First-principles data

Lu<sub>4</sub>Hf<sub>3</sub>S<sub>12</sub> [C2/m] / r2SCAN+D4 / modulus of rigidity (G): 23 GPa / Young's modulus (Y): 56 GPa
(113) Nb<sub>6</sub>CoGa<sub>3</sub> surface [Amm2] / DFT-r2SCAN / surface formation energy: 2.26 J/m²
MgAl<sub>2</sub>Te<sub>4</sub> [I-4] / r2SCAN+rVV10 / atomic volume: 32.3 Å³/atom
(010) Mg<sub>5</sub>Ag<sub>9</sub> surface [Cm] / DFT (LDA) / work function: 4.17 eV